DFT results

crystal  symmetry  system  functional  remark  result
SrAl$_{2}$SnO$_{6}$  I-42m  -  LAK  doubtful: it includes the strain energy of another functional's geometry  formation energy from the elements -2.72 eV/atom
NbWS$_{4}$  -  two-dimensional structure, isotropic in-plane strain of +1.5%  GFN1-xTB (tight binding)  without LO-TO splitting  top zone-centre optical mode 397 cm⁻¹
Ga$_{2}$Se$_{2}$Te  R-3m  -  PET-OMAD-S (machine-learned potential)  doubtful: it includes the strain energy of another functional's geometry  formation energy from the elements -0.35 eV/atom
FeHg3Al9Si5  P-62m  -  DFT-PBE  -  formation energy from the elements 0.06 eV/atom
Si$_{5}$GeN$_{8}$  Pm  (001) biaxial strain, ε = -1.5%  SevenNet-l3i5+D3(BJ) (machine-learned potential)  -  volume per atom 10.5 Å3/atom
Sn$_{8}$S$_{3}$Se$_{3}$Te$_{2}$  Pm  -1.5% [100] uniaxial strain  HSE06@PBE  doubtful: the k-points may have missed a band edge, or a crossing of bands  calculated electronic band gap 0.75 eV
Ba$_{2}$SnTiO$_{6}$  P4/mmm  -  DFT (LDA)  -  average electron effective mass 0.29 m₀
Pb$_{2}$Si$_{3}$C$_{3}$Sn$_{2}$  R3m  -  r²SCAN+rVV10  -  formation energy from the elements 0.34 eV/atom